Calculated properties

## K2TeSe3 (P2_1/c)
r2SCAN+rVV10 results
shear modulus: 6 GPa
Young's modulus: 16 GPa